r²SCAN+U predicts that TiWO2(PO4)2 (Pmn21) has a ΔH_f of -2.6 eV/atom.
PBEsol predicts that a (001) slab of Ta4Rh9Pt7 (P4/mmm) has a surface energy σ of 2.2 J m-2.
r2SCAN gives MgHf12N6S12 (P-31m) a density ρ of 8.28 g cm⁻³, an energy above the convex hull of competing phases of 75 meV/atom, a cohesive energy (E_coh) of 6.37 eV/atom and a D(E_F) of 0.36 per eV per atom.
r2SCAN gives the (001) surface of W2MnB4 (Immm) a vacuum work function of 4.9 eV.
r2SCAN predicts that YZnPO (R-3m) has a B_0 of 108 GPa.
r2SCAN gives a (103) slab of CuBe2GaSe4 (I-4) a surface energy σ of 0.6 J m-2.
r2SCAN gives MgCr2Pd5Pt4 (P4/mmm) a net spin moment of 0.0 μB/atom.
HSEsol predicts that Mg2TeSe (R3m) has a volume per atom of 29 Å^3/atom.
HSE06 predicts that Ba2AlTaO6 (barium aluminum tantalate) (R-3m) has a theoretical band-gap energy of 5.1 eV.
HSE06 gives In6IrO12 (R-3) a theoretical smallest direct gap of 1.91 eV and a theoretical electronic band gap E_g with SOC included of 1.70 eV.
PBEsol gives a (111) slab of PdPtCdSn (Cmcm) a vacuum work function of 4.5 eV.
RPBE predicts that a (0001) slab of PbLu4Bi7Te18 (P-3m1) has an E_ads of CO (RPBE) of -0.01 eV.
HSE06 gives In2AsO4I (P-1) a theoretical band-gap energy of 3.0 eV.
the RPA on formation and cohesion (on r²SCAN's orbitals) predicts that Pt3In5 (C2/m) (remark: from fcc In) has a RPA energy of formation ΔE_f of -0.54 eV/atom.
BEEF-vdW predicts that Pt3AgSn4 (P63/mmc) has a ΔH_f of -0.4 eV/atom.
r2SCAN predicts that CuTiS2 (R3m) has a shear modulus of 48 GPa and a modulus of elasticity of 121 GPa.
r2SCAN predicts that a neutral missing nitrogen atom in Co4AlN5 (I-4) (N-rich) has a formation energy of 0.9 eV.
r2SCAN predicts that Pd17Tl7 (P4/mmm) has a shear modulus of 37 GPa and a modulus of elasticity of 102 GPa.
the study of doping limits (r²SCAN+rVV10, against HSE06's band edges) gives Bi2O3 (bismuth trioxide) (P4/nmm) an n-type doping limit below the conduction band minimum of -0.72 eV.
r2SCAN gives Ta2NbCo3Si3 (Imm2) a ΔH_f of -0.6 eV/atom.
HSE06+D3 gives Ba2AsF (Pnma) a theoretical band-gap energy of 1.5 eV.
r²SCANh gives Ag15ZnSiP15N32 (P1) a volume per atom of 11 Å^3/atom.
r2SCAN predicts that Zr13Hg6N8 (P-3m1) has a volume per atom of 16 Å^3/atom.
r²SCAN+rVV10 predicts that Cs2HgSnSe4 (P42/mcm) has a net spin moment of 0.0 μB/atom.